Calculated properties

| Compound | Symmetry | Functional | ΔE_f [eV/atom] |
|---|---|---|---|
| Fe7Ni | #229 | r2SCAN meta-GGA | -0.05 |
| Y2Ti3O9 | Pnma | r2SCAN+rVV10 | -3.59 |